First-principles data

1. orthorhombic Ra5Ga6O14 (radium gallium oxide) [Cmc21, No. 36]: hybrid DFT (HSE06) magnetization M 0.00 Bohr magnetons per atom
2. orthorhombic inverse perovskite Sr3SiO: hybrid DFT (HSE06) magnetization M 0.00 Bohr magnetons per atom